First-principles data

CaO$_2$Sr (P$\bar{6}$m2) was studied in GGA-PBEsol, where its hole mass (harmonic mean over directions) equals 0.776 m_e, its shear modulus (Hill average) equals 52.03 GPa, its Young's modulus (Hill average) equals 132.8 GPa, its elastic constant C11 equals 172.2 GPa and its elastic constant C12 equals 73.45 GPa.

Al$_2$Se$_2$Te (R3m) was studied in LDA (remark: without LO-TO splitting), where its highest zone-center phonon equals 357 cm⁻¹.